At the HSE06 hybrid DFT level, the Sc-Y pair (Sc_Al–Y_Al) in 2H-AlN (charge -1, spin 1/2, about C1 symmetry, nucleus: Al with 4 N at 1.85 to 1.90 Å, 3.16 Å from the atom with the most spin) (remark: the isotropic part lacks core polarization) shows a smallest-magnitude principal value of the ²⁷Al hyperfine tensor of 23.7 MHz, an intermediate-magnitude principal value of the ²⁷Al hyperfine tensor of 23.9 MHz and an aluminum-27 A-tensor principal value with the largest magnitude of 26.6 MHz.